Computed values

Formula	Space group	Theory	Remark	ΔH_mix relative to V2W (I4/mmm) and Cr2W (I4/mmm) [meV atom⁻¹]
orthorhombic VCr3W2	#38	RPA@r2SCAN	-	-53.49
VCrW	Fmm2	WC	doubtful: it includes the strain energy of another functional's geometry	-71.77